Computed values

Calculations on Au₅Al₄ [Immm] with r2SCAN yield a color coordinate L* of 87, a redness (a*) of 0.00, a CIELAB b* of 2 and a C* (CIELAB color) of 2.
With r2SCAN+U, we obtain for Sr₄Ta₃VO₁₂ [Im3̄m] a site-resolved magnetic moment (Ta) of -0.06 μ_B and a site-resolved magnetic moment (V) of 1.91 μ_B.
Calculations on YMgIr₄ [F4̄3m] with r2SCAN yield an Y 4d PDOS at E_F (states/eV/Y atom) of 0.37 and an Ir 5d PDOS at E_F (states/eV/Ir atom) of 1.14.
Calculations on ZrTi5Zn4 [P4/mmm] with r2SCAN yield a bulk modulus B_0 of 119 GPa.